Computed values

hexagonal Co$_{2}$Ru$_{3}$Ta (space group P$\bar{6}$m2) by r2SCAN -> lowest optical phonon at the zone centre (negative if imaginary) 38.21 cm⁻¹